First-principles data

Task: estimate the harmonic transition-state theory on optB88-vdW//rev-vdW-DF2 result for the surface reaction Ni(CH3N(CH3)CH2CHN(CH3)CH3)Cl2(ads) → NiCl2(ads) + CH3N(CH3)CH2CHN(CH3)CH3(ads) on NiAl(110) with mixed Al/Ni termination (remark: the same calculation in rev-vdW-DF2 missed its lab check on barriers).
Answer: log10 of the forward rate constant in s⁻¹ at 200 °C 10.8, log10 of the forward rate constant in s⁻¹ at 300 °C 11.4, log10 of the forward rate constant in s⁻¹ at 400 °C 11.8 and log₁₀(k_−1/s⁻¹), reverse step, per site with θ = 1 for each reacting adsorbate, T = 300 °C 11.0

Q: What does harmonic transition-state theory on optB88-vdW//rev-vdW-DF2 give for the dissociation step *RhCl(PF3)2 → *RhCl(PF3) + *PF3 on B/Rh(111) with 23.5 B atoms per nm² already on the surface (1.57 nm² cell) (remark: the same calculation in rev-vdW-DF2 missed its lab check on clean surfaces' barriers; the surface itself rearranges; a bond is so stretched that an adsorbate may be little more than its pieces; the layer rearranges into a higher form than its reference, and a lower one may exist; it may split as it lands; the layer has a lower arrangement that the search missed; the barrier may be far too high, as the path may not begin at the reactant's lowest pose; the search may have missed a lower arrangement of the layer; may be too fast, as any rise to the separated fragments isn't counted)?
A: The log10 of the forward rate constant in s⁻¹ at 200 °C is 3.4, the log10 of the forward rate constant in s⁻¹ at 300 °C is 5.2 and the log10 of the forward rate constant in s⁻¹ at 400 °C is 6.5.

Q: What does harmonic transition-state theory on optB88-vdW//rev-vdW-DF2 give for the reaction MoCp2Cl2* + H* → MoCpCl2* + CpH* on Mo(110) precovered with 11.4 H per nm² (1.75 nm² cell) (remark: the same calculation in rev-vdW-DF2 missed its lab check on clean surfaces' barriers; an adsorbed state may be short-lived; only an estimate, as no saddle converged; may be too fast, as any rise to the separated fragments isn't counted)?
A: The log₁₀(k_1/s⁻¹), forward step, per site with θ = 1 for each adsorbed reactant, T = 200 °C is 4.1, the log₁₀(k_1/s⁻¹), forward step, per site with θ = 1 for each adsorbed reactant, T = 300 °C is 5.9 and the log₁₀(k_1/s⁻¹), forward step, per site with θ = 1 for each adsorbed reactant, T = 400 °C is 7.2.

Q: What does harmonic transition-state theory on rev-vdW-DF2 give for the reaction Ni(PF3)3* → Ni(PF3)2* + PF3* on Al-terminated Ni2Al3(10-11) (remark: this method missed its lab check on barriers; no saddle was found on the path)?
A: The log10 of the forward rate constant in s⁻¹ at 200 °C is 12.8, the log10 of the forward rate constant in s⁻¹ at 300 °C is 12.9 and the log10 of the forward rate constant in s⁻¹ at 400 °C is 13.0.

Q: What does harmonic transition-state theory on r2SCAN+rVV10//rev-vdW-DF2 give for EtCp ligand dissociation, Al(N(CH3)2)2(EtCp)* → Al(N(CH3)2)2* + (EtCp)*, on the Al-terminated RuAl(100) surface (remark: the same calculation in rev-vdW-DF2 missed its lab check on barriers; an adsorbate's ring lies on the surface, and has nearly left its metal)?
A: The log10 of the forward rate constant in s⁻¹ at 200 °C is 7.3, the log10 of the forward rate constant in s⁻¹ at 300 °C is 8.5 and the log10 of the forward rate constant in s⁻¹ at 400 °C is 9.4.

Task: estimate the harmonic transition-state theory on r2SCAN+rVV10//rev-vdW-DF2 result for the reaction Co(CH3C(O)CHC(CH2)O)(acac)* → Co(acac)* + CH3C(O)CHC(CH2)O* on Si-terminated CoSi2(111) (acac: acetylacetonate) (remark: the same calculation in rev-vdW-DF2 missed its lab check on barriers; the saddle has no imaginary mode on a rigid slab; the barrier may be too low, as DFT didn't follow the whole path).
Answer: log10 of the forward rate constant in s⁻¹ at 200 °C 10.5, log10 of the forward rate constant in s⁻¹ at 300 °C 10.8, log10 of the forward rate constant in s⁻¹ at 400 °C 11.0 and log₁₀(k_−1/s⁻¹), reverse step, per site with θ = 1 for each reacting adsorbate, T = 300 °C 4.9

Task: estimate the harmonic transition-state theory on optB88-vdW//rev-vdW-DF2 result for the reaction Ru(C2H5)Cp(CO)2* → Ru(C2H4)Cp(CO)2* + H* on Ru(0001) precovered with 10.1 O per nm² (1.59 nm² cell) (remark: the same calculation in rev-vdW-DF2 missed its lab check on clean surfaces' barriers; may be too fast, as any rise to the separated fragments isn't counted).
Answer: log10 of the forward rate constant in s⁻¹ at 200 °C 8.3

Q: What does harmonic transition-state theory on rev-vdW-DF2 give for the reaction Ti(CH3)2Cp2* + H* → Ti(CH3)Cp2* + CH4* on Si-terminated C49-TiSi2(021) (axes a < c < b) (remark: this method missed its lab check on barriers; the saddle is only one stage's, and another may be higher; the barrier may be far too high, as the path may not begin at the reactant's lowest pose; DFT didn't follow the whole path)?
A: The log₁₀(k_1/s⁻¹), forward step, per site with θ = 1 for each adsorbed reactant, T = 200 °C is -0.7, the log₁₀(k_1/s⁻¹), forward step, per site with θ = 1 for each adsorbed reactant, T = 300 °C is 1.9, the log₁₀(k_1/s⁻¹), forward step, per site with θ = 1 for each adsorbed reactant, T = 400 °C is 3.8 and the log₁₀(k_−1/s⁻¹), reverse step, per site with θ = 1 for each reacting adsorbate, T = 300 °C is -1.5.

Q: What does harmonic transition-state theory on RPBE//rev-vdW-DF2 give for the reaction Zr(cyclo[C(CH2)CHCHCHCH])(MeCp)* → Zr(MeCp)* + cyclo[C(CH2)CHCHCHCH]* on Si-terminated ZrSi2(021) (axes c < a < b) (remark: a lower path, on which other bonds change too, may exist; only an estimate, as no saddle converged)?
A: The log10 of the forward rate constant in s⁻¹ at 200 °C is -1.0, the log10 of the forward rate constant in s⁻¹ at 300 °C is 1.7, the log10 of the forward rate constant in s⁻¹ at 400 °C is 3.6 and the log₁₀(k_−1/s⁻¹), reverse step, per site with θ = 1 for each reacting adsorbate, T = 300 °C is -3.8.

Q: What does harmonic transition-state theory on r2SCAN+rVV10//rev-vdW-DF2 give for the reaction Cu(dmap)2* → Cu(CH3N(CH3)CH2CH(CH2)O)(dmap)* + H* on Al-terminated θ-CuAl2(001) precovered with 16.4 H per nm² (1.83 nm² cell, dmap: 1-dimethylamino-2-propoxide) (remark: the same calculation in rev-vdW-DF2 missed its lab check on clean surfaces' barriers; the surface itself rearranges; a bond is so stretched that an adsorbate may be little more than its pieces; the layer rearranges into a higher form than its reference, and a lower one may exist; an adsorbed state may be short-lived; it may split as it lands; the barrier may be far too high, as the path may not begin at the reactant's lowest pose; may include a further rebuilding of the surface; may be too fast, as any rise to the separated fragments isn't counted)?
A: The log10 of the forward rate constant in s⁻¹ at 200 °C is -24.5, the log10 of the forward rate constant in s⁻¹ at 300 °C is -17.8 and the log10 of the forward rate constant in s⁻¹ at 400 °C is -13.1.

Task: estimate the harmonic transition-state theory on r2SCAN+rVV10//rev-vdW-DF2 result for adsorbed TiBr4 reacting with adsorbed Al to give adsorbed TiBr3 plus adsorbed AlBr on the Al-terminated (110) surface of Al3Ti precovered with 17.1 Al per nm² (1.4 nm² cell) (remark: the same calculation in rev-vdW-DF2 missed its lab check on clean surfaces' barriers; the surface itself rearranges; the layer rearranges into a higher form than its reference, and a lower one may exist; the path may rise further; only an estimate, as no saddle converged; may be too fast, as any rise to the separated fragments isn't counted).
Answer: log₁₀(k_1/s⁻¹), forward step, per site with θ = 1 for each adsorbed reactant, T = 200 °C 11.8, log₁₀(k_1/s⁻¹), forward step, per site with θ = 1 for each adsorbed reactant, T = 300 °C 11.9 and log₁₀(k_1/s⁻¹), forward step, per site with θ = 1 for each adsorbed reactant, T = 400 °C 12.0

Task: estimate the harmonic transition-state theory on RPBE//rev-vdW-DF2 result for CH2CNH* → CH2CN* + H* on Hf/N-terminated HfN(100).
Answer: log10 of the forward rate constant in s⁻¹ at 200 °C 2.8, log10 of the forward rate constant in s⁻¹ at 300 °C 4.7, log10 of the forward rate constant in s⁻¹ at 400 °C 6.1, log₁₀(k_−1/s⁻¹), reverse step, per site with θ = 1 for each reacting adsorbate, T = 300 °C -2.7 and log10 of the reactive sticking probability at 300 °C 0.0

Task: estimate the harmonic transition-state theory on RPBE//rev-vdW-DF2 result for the dissociation of adsorbed CH3CH2CH2CH3 into adsorbed CH3CH2CH2CH2 and H on Ir(100) (remark: the reactant is unbound in this method, so this means little).
Answer: log10 of the forward rate constant in s⁻¹ at 200 °C 6.9, log10 of the forward rate constant in s⁻¹ at 300 °C 7.9 and log10 of the forward rate constant in s⁻¹ at 400 °C 8.6

Q: What does harmonic transition-state theory on optB88-vdW//rev-vdW-DF2 give for the formation of acac* and Si(CH3)3* from Si(CH3)3(OC(CH3)(CHC(CH3)(O)))* on the (111) surface of copper (acac: acetylacetonate) (remark: the same calculation in rev-vdW-DF2 missed its lab check on barriers)?
A: The log10 of the forward rate constant in s⁻¹ at 200 °C is -3.7, the log10 of the forward rate constant in s⁻¹ at 300 °C is -0.9, the log10 of the forward rate constant in s⁻¹ at 400 °C is 1.1, the log₁₀(k_−1/s⁻¹), reverse step, per site with θ = 1 for each reacting adsorbate, T = 300 °C is 3.8 and the log10 of the reactive sticking probability at 300 °C is -9.2.

Q: What does harmonic transition-state theory on optB88-vdW//rev-vdW-DF2 give for the elementary step Mo(NH2)I4* → MoI4* + NH2* on the Mo/N termination of β-Mo2N(001) (remark: the same calculation in rev-vdW-DF2 missed its lab check on barriers; close to its periodic image, so may depend on the cell's size; only an estimate, as no saddle converged; a reactant or product has no intact minimum; further bonds break past the saddle)?
A: The log10 of the forward rate constant in s⁻¹ at 200 °C is 5.9, the log10 of the forward rate constant in s⁻¹ at 300 °C is 7.2 and the log10 of the forward rate constant in s⁻¹ at 400 °C is 8.2.

Task: estimate the harmonic transition-state theory on rev-vdW-DF2 result for the reaction SiF2CH3* → CH3* + SiF2* on Pt(111) (remark: this method missed its lab check on barriers).
Answer: log10 of the forward rate constant in s⁻¹ at 200 °C 7.3, log10 of the forward rate constant in s⁻¹ at 300 °C 8.2, log10 of the forward rate constant in s⁻¹ at 400 °C 8.8 and log₁₀(k_−1/s⁻¹), reverse step, per site with θ = 1 for each reacting adsorbate, T = 300 °C 4.3